Calculated properties

- clean W(110), reaction [C3H8N]* + Hf(NMe2)4 → NMe2* + [C3H8N]Hf(NMe2)3* (Hf(NMe2)4 = tetrakis(dimethylamido)hafnium) at a full inhibitor layer of trimethylamine (bound by NMe3 → C3H8N* + ½ H2; 3.4 per nm²), less one molecule per cell,, 1.48 nm² supercell, gas pressure 10 Pa: transition-state theory on rev-vdW-DF2//r2SCAN+rVV10 (remark: not checked against measurements; an unconfirmed saddle; with estimated vibrations) log10 of the rate constant from the adsorbed state in s⁻¹ at 250 °C -9.1
- layered hexagonal (held flat) Al0.75Sc0.25N with La on 16.7% of the cation sites, stress-free, one quasi-random Al28Sc12La8N48 cell: r2SCAN+rVV10 (remark: not checked against measurements) a lattice parameter 3.560 Å, c-axis length 4.531 Å
- wurtzite indium mononitride (P6_3mc), Si substituting for In: HSE06 r_min(Si–N), charge state q = +1 1.81 Å, off-center distance of the Si dopant, charge state +1 0.01 Å
- unsupported (001) nanosheet comprising 6 cationic layers of orthorhombic Pca21-HfO2, spontaneous polarization along c, positive termination takes up 1 NH2⁻ and negative termination 1 H⁺, both per 26 Å²: one-shot HSE06 on r2SCAN+rVV10 orbitals and geometries (remark: not checked against measurements) specific surface energy (mean of both faces, relative to the crystal and free NH3 at 0 K) 1.43 J/m², relative energy (references: bulk monoclinic P21/c and free NH3, 0 K) 460.8 meV per cation, energy of the parent bulk crystal relative to the bulk monoclinic (P21/c) phase 71.9 meV per cation
- gaseous BO2⁻, anion of: boron dioxide: ωB97M-V//ωB97X-D3(BJ) ground-state spin multiplicity (2S + 1) 1
- gas-phase reaction Al(C2H5)3 → Al(C2H5)2(CH2) + CH3: ωB97M(2)//PBE0-D3(BJ) (remark: not checked against measurements) molar reaction enthalpy at 298 K 346.5 kJ mol⁻¹
- amorphous-phase InGaZnO4, In atom (with a share of the trapped electrons; neighbours O at 2.15, 2.20, 2.35 and 2.37 Å; nearest metal Zn at 2.88 Å; 1.84 Å from the defect) at an O vacancy (charge 0; the missing O was bonded to 2 In and 1 Zn; nearest metals Zn at 1.7 Å, In at 1.8 Å, In at 2.2 Å, Zn at 2.7 Å and Zn at 3.1 Å): LAK ΔSCF on r2SCAN geometries (remark: not checked against measurements; a learned potential made the glass) In 3d core-level binding energy shift relative to the In average in the defect-free film -0.14 eV
- the reaction Ti(C2H4)(CH3)Cl2* → Ti(CH3)Cl2* + C2H4* on Al-terminated Al3Ti(110): optB88-vdW//rev-vdW-DF2 (remark: this method puts whole depositions too far uphill) ΔE_rxn (species adsorbed separately) 0.46 eV